First-principles data

Compound, Space group, System, Method, Change of the net moment by a vacancy [μB]
Ag3Bi4O12, Im-3, neutral missing oxygen atom, r2SCAN meta-GGA, 0.00